Computed values

compound; symmetry; experiment; functional; result
blue gold (In2Au); -; density 10.3 g/cm³; r²SCAN; "density 9.99 g/cm³; energy above competing phases -60 meV/atom; cohesive energy 3.05 eV/atom; states at Fermi level 0.33 per eV per atom"
Ca2FePt7P3; I-4m2; -; r²SCAN; volume 16.7 Å³ per atom
CuFe5O8; R-3m; -; r2SCAN+U; volume 10.6 Å³ per atom
BaNbO2N; Pmc21; -; r2SCAN+rVV10; "density 6.46 g/cm³; cohesive energy 6.51 eV/atom"
hexagonal BaNaAs; P63mc; -; r2SCAN+rVV10; volume 29.8 Å³ per atom
orthorhombic EuCO3; Pmmn; -; r²SCAN; theoretical band gap 1.30 eV
rhombohedral CrMnLiF6; R3; CrMnLiF6 (phase not stated): saturation moment per atom 0.456 μB (4.2 K); r²SCAN; "largest atomic moment 4.16 μB; magnetisation 0.22 T; lead of parallel spins over the best other order -15.3 meV per magnetic atom"
tetragonal Pd4NaP2; P42/mnm; -; GGA-PBEsol; "density 7.86 g/cm³; states at Fermi level 0.32 per eV per atom"
rhombohedral Pb4Ba3Te5Se2; R3m; -; HSE; theoretical least direct gap 1.44 eV
Na7Lu7Cd2O16; P222; -; HSE; net magnetic moment 0.00 μB per atom
S6Cl2; C2; -; r2SCAN+D4; net magnetic moment 0.00 μB per atom
rhombohedral Co3Mn2Sb2; R3m; Co1.5MnSb (alloy, L2_1/C1_b): saturation moment per atom 1.4 μB; r²SCAN; net magnetic moment 1.29 μB per atom
cubic BiAgBa2; Fm-3m; -; r2SCAN+rVV10; "density 6.74 g/cm³; energy above competing phases 48 meV/atom; cohesive energy 3.32 eV/atom"
KB3O4F2; P21; -; GGA-PBE; theoretical least direct gap 5.90 eV
hexagonal PtCeP; P63/mmc; -; r²SCAN; net magnetic moment 0.34 μB per atom
HfNiBe2; Cmcm; -; r²SCAN; net magnetic moment 0.00 μB per atom